Simulation summary

The reaction O-H* + O-Zr(C5H5)(NMe2)2* → (O)2Zr(C5H5)(NMe2)* + HNMe2 (later ligand exchange; following O-H* + ZrCp(NMe2)3 → O-Zr(C5H5)(NMe2)2* + HNMe2; the grafted Zr is bonded to two O of the surface) on a-InGaZnO4 surface, OH coverage 6.9 nm⁻² (A = 1.16 nm² per surface cell) was studied in rev-vdW-DF2//r²SCAN+rVV10 (remark: not checked against measurements; one patch of a glass that a learned potential made), where its overall reaction energy to separated products, best site found equals 0.83 eV. Within optB88-vdW//rev-vdW-DF2, the elementary step CCC* + * → C2* + C* on Ir(211) (remark: not checked against measurements) is found to have an energy of reaction with all species adsorbed separately of -0.70 eV. The reaction HfCl4 → HfCl3* + Cl* at a full inhibitor layer of butylamine (bound by BuNH2 → C4H10N* + ½ H2; 6.1 per nm²) on bare W(110) surface (A = 1.48 nm² per cell) was studied in r²SCAN+rVV10 (remark: not checked against measurements), where its reaction energy from the separated reactants to the adsorbed products equals 1.39 eV. the surface reaction cyclo[C(CH2CH3)(SiCl)CHCHCHCH](ads) → EtCp(ads) + SiCl(ads) on Si-terminated IrSi(011) (b < a < c setting) was studied in RPBE//rev-vdW-DF2 (remark: not checked against measurements), where its energy of reaction with all species adsorbed separately equals -0.34 eV. the splitting of adsorbed Al(CH3CH(CH3)O)(CH3) into surface-bound Al(CH3CH(CH3)O) and CH3 fragments on the aluminum-terminated (110) face of Al3Ti was studied in rev-vdW-DF2 (remark: this method puts whole depositions too far uphill), where its energy of reaction with all species adsorbed separately equals 1.01 eV. The reaction Si-O + NH3 → Si-NH2 + H-O of one molecule with one Si-O bond in amorphous Si28B6P4O75 (BPSG, 3 B : 2 P : 14 Si) (local geometry of one site picked for a low-energy final state: 1.65 Å bond from the attacked Si (4 O ligands) to the leaving O (bound to 1 P and 1 Si, 137° apart)) was studied in rev-vdW-DF2 on r²SCAN+rVV10 geometries (remark: the same calculation in r2SCAN+rVV10 missed its lab check on reaction energies; the glass is a bond-switching model), where its overall reaction energy from the free gas molecule and guest-free glass to the product (negative if downhill) equals -0.08 eV. the reaction Co(CH3CH(CH3)NCHCHNC(CH3)CH3)* → Co* + CH3CH(CH3)NCHCHNC(CH3)CH3* on Al/Co-terminated CoAl(110) was studied in rev-vdW-DF2 (remark: this method puts whole depositions too far uphill; the program warned about an electronic state), where its energy of reaction with all species adsorbed separately equals -0.30 eV. acac ligand loss from Al(acac)I* to form AlI* + acac* on the Al/Rh-terminated (110) surface of RhAl (acac: acetylacetonate) was studied in r²SCAN+rVV10//rev-vdW-DF2 (remark: this method puts whole depositions too far uphill; a pose with a barely broken bond is lower), where its energy of reaction with all species adsorbed separately equals 1.14 eV. breakdown of Ti(HI)(NH) already adsorbed on N/Ti-terminated TiN(100) into Ti(NH)* and HI* was studied in optB88-vdW//rev-vdW-DF2 (remark: this method puts whole depositions too far uphill), where its energy of reaction with all species adsorbed separately equals 0.52 eV. Within optB88-vdW//rev-vdW-DF2, the reaction Al(CH3CH(CH2)CH3)Cl* → Al(CH3CH(CH2)CH3)* + Cl* on Al/Ir-terminated IrAl(110) (remark: this method puts whole depositions too far uphill) is found to have an energy of reaction with all species adsorbed separately of 0.21 eV. the reaction O2* → 2 O* on Cu(111) was studied in rev-vdW-DF2 (remark: not checked against measurements), where its energy of reaction with all species adsorbed separately equals -2.51 eV. The etch step (*Si)SiF3 + HCl(g) → *SiH + SiClF3(g) (HCl breaking the last Si-Si back bond; once the site has reacted with 2 HF) on mono-H-terminated Si(111), one H per top-layer Si (surface area of 1.15 nm² per cell) was studied in HSE06-D3(BJ)//r²SCAN+rVV10 (remark: not checked against measurements; other bonds change too; the product probably lies well above its usual form), where its E_rxn, isolated reactants to isolated products equals -0.28 eV. Within r²SCAN+rVV10, the reaction Ru(EtCp)(dmpd) → C14H19Ru* + H* (by C-H scission; Ru(EtCp)(dmpd) = (2,4-dimethylpentadienyl)(ethylcyclopentadienyl)ruthenium) at a full inhibitor layer of (dimethylamino)trimethylsilane (bound by SiMe3(NMe2) → SiC5H14N* + ½ H2; 1.9 per nm²), less one molecule per cell, on bare Ru(0001) (1.57 nm² cell) (remark: not checked against measurements) is found to have a reaction energy from the separated reactants to the adsorbed products of -2.27 eV. the reaction HCN* → CH* + N* on Si-terminated CoSi2(111) was studied in RPBE//rev-vdW-DF2 (remark: not checked against measurements; the surface itself rearranges), where its energy of reaction with all species adsorbed separately equals 1.58 eV. The reaction O-H* + SiH3Cl → O-SiH3* + HCl on amorphous Al2O3 with 7.2 OH per nm² (1.11 nm² cell) was studied in optB88-vdW//r²SCAN+rVV10 (remark: not checked against measurements; one patch of a glass that a learned potential made; other bonds change too; the slab has a lower form), where its reaction energy from the separated reactants to the adsorbed products equals -0.73 eV, its ΔE, separated reactants → separated products equals -0.45 eV and its product desorption energy equals 0.28 eV. Within RPBE//rev-vdW-DF2, the reaction N2H4* → 2 NH2* on N-terminated ε-TaN(10-11) (remark: not checked against measurements) is found to have an energy of reaction with all species adsorbed separately of -3.75 eV.